Simulation summary

Formula & Case & Method & Remark & Reaction threshold energy from thermochemistry at 0 K [eV] \\
\hline
gas-phase dissociative electron attachment e⁻ + AlMe2(SiH3) → AlMe(SiH3)⁻ + CH3 & - & r2SCAN-D4//ωB97X-D3(BJ) & not checked against measurements & 1.98 \\
electron-induced loss of a singly charged carbon cation from gas-phase C$_{2}$F leaving neutral CF and 2 free electrons & parent molecule: fluoroethynyl radical & r2SCAN-D4//ωB97X-D3(BJ) & not checked against measurements & 17.09 \\
the gas-phase dissociative electron attachment e⁻ + GeBr2I2 → GeBr2I + I⁻ & - & ωB97M-V//ωB97X-D3(BJ) & not checked against measurements & -0.66 \\
dissociative electron attachment to gas-phase WOCl$_{4}$ yielding O⁻ and WCl$_{4}$ & - & ωB97M-V//ωB97X-D3(BJ) & not checked against measurements; unsure, as CCSD(T) disagrees & 4.35 \\
dissociative electron capture by gaseous CH₃CHFCH₃ to form atomic hydrogen and CH₃CHFCH₂⁻ (a loose cluster of fragments) & parent molecule: 2-fluoropropane & CCSD(T)//ωB97X-D3(BJ) & not checked against measurements & 2.54 \\
the gas-phase dissociative electron attachment e⁻ + NBr → N + Br⁻ & - & ωB97M-V//ωB97X-D3(BJ) & not checked against measurements & -1.12 \\
gas-phase ion-pair formation e⁻ + NEtMe → C2H5⁻ + NMe⁺ (rearranged) + e⁻ & parent molecule: ethylmethylaminyl radical & r2SCAN-D4//ωB97X-D3(BJ) & not checked against measurements & 10.95 \\
gas-phase dissociative ionization e⁻ + allyl → C2H3 + CH2⁺ + 2 e⁻ & parent molecule: allyl radical & r2SCAN-D4//ωB97X-D3(BJ) & not checked against measurements & 15.75 \\
gas-phase dissociative ionization e⁻ + TeMe(NHMe) → Te(NHMe)⁺ + CH3 + 2 e⁻ & - & PBE0-D3(BJ)//ωB97X-D3(BJ) & not checked against measurements; a ground state's spin is unsure & 9.85 \\
gas-phase dissociative ionization e⁻ + SiMe2Cl2 → SiMeCl2⁺ + CH3 + 2 e⁻ & - & B2GP-PLYP-D3(BJ)//ωB97X-D3(BJ) & not checked against measurements & 11.13 \\
gas-phase dissociative ionization e⁻ + Al(vinyl)3 → Al(vinyl)2⁺ + C2H3 + 2 e⁻ & - & B2GP-PLYP-D3(BJ)//ωB97X-D3(BJ) & not checked against measurements & 10.14 \\
the gas-phase dissociative ionization e⁻ + PHCl2 → PCl2 + H⁺ + 2 e⁻ & - & PBE0-D3(BJ)//ωB97X-D3(BJ) & not checked against measurements & 16.54 \\
electron-induced loss of a singly charged fluorine cation from gas-phase InF$_{3}$(CO) leaving neutral InF$_{2}$(CO) and 2 free electrons & - & r2SCAN-D4//ωB97X-D3(BJ) & not checked against measurements & 22.06 \\
polar dissociation of an isolated SbH$_{2}$(NH$_{2}$) molecule to SbH$_{2}$⁺ and NH$_{2}$⁻ by electron impact & - & CCSD(T)//ωB97X-D3(BJ) & not checked against measurements & 10.42 \\
gas-phase ion-pair formation e⁻ + MoCl2(PMe3) → MoCl2⁻ + PMe3⁺ + e⁻ & - & r2SCAN-D4//ωB97X-D3(BJ) & not checked against measurements & 6.97 \\
electron ionization of gaseous V(CF$_{3}$)Cl$_{3}$ with neutral loss of VCl$_{3}$ to leave CF$_{3}$⁺ and 2 free electrons & - & PBE0-D3(BJ)//ωB97X-D3(BJ) & not checked against measurements & 10.55 \\
the gas-phase dissociative electron attachment e⁻ + Ni(PMe3) → Ni⁻ + PMe3 & - & B2GP-PLYP-D3(BJ)//ωB97X-D3(BJ) & not checked against measurements; the double hybrid and the other functionals disagree; a ground state's spin is unsure & 1.35 \\
dissociative attachment of a free electron to HCHO (gas phase, products HCO⁻ and H) & - & r2SCAN-D4//ωB97X-D3(BJ) & not checked against measurements & 3.34 \\
ion-pair production in the gas phase (e + BFBr → BBr⁺ + F⁻ + e) & - & CCSD(T)//ωB97X-D3(BJ) & not checked against measurements & 11.72 \\
e + PdO(OH) → O + Pd(OH)+ + 2e (dissociative ionization, gas phase) & - & PBE0-D3(BJ)//ωB97X-D3(BJ) & not checked against measurements & 11.68 \\
gas-phase dissociative electron attachment e⁻ + SiEt2Cl2 → SiEtCl2 + C2H5⁻ & - & ωB97M-V//ωB97X-D3(BJ) & not checked against measurements & 4.12 \\
gas-phase dissociative electron attachment e⁻ + ZrCpBr → ZrBr⁻ + Cp & - & ωB97M-V//ωB97X-D3(BJ) & not checked against measurements & 3.82 \\
e + NbOBr$_{2}$ → Br + NbOBr+ + 2e (dissociative ionization, gas phase) & - & ωB97M-V//ωB97X-D3(BJ) & not checked against measurements & 11.89 \\
dissociative attachment of a free electron to PI$_{2}$ (gas phase, products PI⁻ and I) & - & ωB97M-V//ωB97X-D3(BJ) & not checked against measurements & 0.49 \\